Calculated properties

Formula & System & Method & Remark & Quadrupolar coupling constant of ⁹¹Zr [MHz] \\
\hline
monoclinic zirconium oxide & F incorporated on the O sublattice paired with N incorporated on the O sublattice, charge -1, spin 1/2, on the O site with 4 Zr at a mean 2.21 Å and the O site with 3 Zr at a mean 2.09 Å, about C1 symmetry, nucleus: Zr with 7 O at 2.08 to 2.26 Å, 3.24 Å from the atom with the most spin & DD-PBE0 on HSE06 geometries & not checked against measurements & -15.1 \\